Simulation summary

| Formula | Symmetry | System | Functional | Remark | Mean high-frequency relative permittivity | n<sub>avg</sub> (long-wavelength limit, mean over directions) |
|---|---|---|---|---|---|---|
| tetragonal Ca<sub>2</sub>LiPSe | P4/mmm | -4.5% equibiaxial strain in (001) | PBEsol | doubtful | 7.429 | 2.726 |